Crystal	Space group	System	Method	Remark	E_vac − E_CBM [eV]	measured
HfSnO₄ (100) surface	Cmmm	16.9 Å thin film	DFT (PBEsol)	-	6.00	-
niobium phosphide (NbP)	I4₁md	(110) surface, 12.9 Å thin film	DFT (r2SCAN)	-	3.84	-
ZrS2	Pca21	(100) surface, 6.4 Å film	optB88-vdW	-	3.46	-
InGaSe₂	P-3m1	2D form, 2-layer slab	PBE+D3(BJ)	doubtful	4.73	-
tin monoxide (SnO)	Pmn2₁	2D form, 4-layer slab	r2SCAN+rVV10	-	3.31	SnO (P4/nmm): electron affinity = 3.8 eV (printed film about 4 nm thick, UPS)
wurtzite ZnO	P63mc	(10-10) surface, 5.7 Å film	PBE0@PBE	-	4.11	electron affinity = 4.6 eV (single crystal, (10-10) face, sputtered and annealed, extrapolated to time zero after annealing, ARUPS)
CdTe	-	(110) film, about 12 Å thick	HSE06@PBE	-	3.83	-
InAl₂BP₄ (11-20) surface	P3m1	3.8 Å thin film	DFT (r2SCAN)	-	3.76	-
1T-SnSSe	-	2D form, 2-layer slab	r2SCAN+D3(BJ)	doubtful	5.07	-
InSb	-	(110) film, about 9 Å thick	HSE06@PBE	-	3.55	-
Zr₂Se₃S₃	Pm	2D form, 1-layer-thick film	PBE0@PBE	doubtful: the step to a band edge, which was taken from another method's bands, may not hold here	3.94	-
ScAgP2S6	P-31c	sheet, 2 layers	rev-vdW-DF2	-	4.46	-